Simulation summary

TaRuPb2O6 (space group Pmm2, no. 25) / PBE (remark: doubtful: it includes the strain energy of another functional's geometry) / formation energy: -1.59 eV/atom